* 4H-silicon carbide (P6$_3$mc), pair made of S on the C site and N on the C site, 4H polytype, charge 0, spin 1/2, on the hexagonal site of C and the quasi-cubic site of C, about Cs symmetry, nucleus: Si with 4 C at 1.88 to 1.90 Å, 2.75 Å from the atom with the most spin: HSE06 (remark: probably depends on the cell's size; rough, as it's sensitive to the k-mesh; the isotropic part lacks core polarization) Fermi-contact hyperfine coupling a for silicon-29 -25.8 MHz, b(²⁹Si) (A∥ = a + 2b) -1.83 MHz
* diamond cubic Si (Fd-3m), Se on Si's site next to Zn on Si's site, charge +1, spin 1/2, about Cs symmetry, nucleus: Si with 3 Si at 2.32 to 2.35 Å and 1 Zn at 2.40 Å, with the most spin, mean of 2 alike: HSE06 (remark: probably depends on the cell's size; the isotropic part lacks core polarization) Fermi-contact hyperfine coupling a for silicon-29 -51.2 MHz, b(²⁹Si) (A∥ = a + 2b) -21.3 MHz
* beta-silicon nitride (P6$_3$/m), pair made of an interstitial O atom and Mg on the Si site, charge -1, spin 1/2, about Cs symmetry, nucleus: Si with 4 N at 1.72 to 1.75 Å, 2.76 Å from the atom with the most spin: PBEsol on HSE06 geometries (remark: the isotropic part lacks core polarization) Fermi-contact hyperfine coupling a for silicon-29 1.79 MHz, b(²⁹Si) (A∥ = a + 2b) -0.49 MHz